First-principles data

r2SCAN run on tetragonal Ge₂SiO₆ (P4₂/mnm, no. 136), (101) surface plane finished: E_surf = 1.4 J/m^2
r2SCAN+rVV10 run on monoclinic FeMoSi₂N₄F₂ (Cm, no. 8), (100) surface plane finished: E_surf = 0.2 J/m^2
r2SCAN run on hexagonal Co₄NiRh (P6̄, no. 174), (101̄0) surface plane finished: E_surf = 2.5 J/m^2
r2SCAN run on trigonal TiV₂Pd₉ (P3̄m1, no. 164), (101̄0) surface plane finished: E_surf = 1.9 J/m^2
r2SCAN run on Ta9Ir2Cu (P-3c1), (02-21) surface finished: E_surf = 2.9 J/m^2
r2SCAN run on tetragonal WMn₅Al₂ (P4/mmm, no. 123), (001) surface plane finished: E_surf = 1.7 J/m^2
r2SCAN run on Ti4Nb3Sn (Im-3m), (310) surface finished: E_surf = 2.1 J/m^2
r2SCAN+rVV10 run on tetragonal phosphorus(V) bromide (P4/nmm, no. 129), (100) surface plane (remark: perhaps lowered by a distortion) finished: E_surf = 0.1 J/m^2
r2SCAN run on Fe9BeAl17 (I4mm), (101) surface finished: E_surf = 1.7 J/m^2
r2SCAN run on rhombohedral Li₃GeS₂ (R3̄m, no. 166), (0001) surface plane finished: E_surf = 0.2 J/m^2
r2SCAN run on Fe9Si (P4/mmm), (112) surface finished: E_surf = 2.5 J/m^2
r2SCAN run on Mg3As2 (Ia-3), (111) surface finished: E_surf = 0.6 J/m^2
r2SCAN run on monoclinic CsMgCl₃·6H₂O (C2/c, no. 15), (001) surface plane finished: E_surf = 0.2 J/m^2
r2SCAN run on orthorhombic gadolinium molybdate, (100) surface plane (remark: perhaps lowered by a distortion) finished: E_surf = 0.6 J/m^2
r2SCAN+rVV10 run on TlHg3O2F3 (P63mc), (11-20) surface finished: E_surf = 0.2 J/m^2
r2SCAN+U run on rhombohedral MnTcO₃ (R3c, no. 161), (011̄5) surface plane (remark: may be polar) finished: E_surf = 1.5 J/m^2